Calculated properties

crystal; case; functional; remark; dTS(H–Cl) of the bond formed in the reaction [Å]; dTS(Si–O) of the bond formed in the reaction [Å]; dTS(O–H) of the bond cleaved in the reaction [Å]; dTS(Si–Cl) of the bond cleaved in the reaction [Å]; TS imaginary frequency (lower bound) [cm-1]; ZPE correction to the transition-state energy, relative to the separated reactants [eV]
a-SiO2 (4.1 OH/nm²); reaction O-H* + Si(nPr)Cl3 → O-Si(nPr)Cl2* + HCl (Si(nPr)Cl3 = trichloro(propyl)silane), surface cell area 1.45 nm²; r²SCAN+rVV10; "one patch of a glass that a learned potential made; the slab has a lower form"; 2.19; 1.95; 0.97; 2.23; 30; 0.04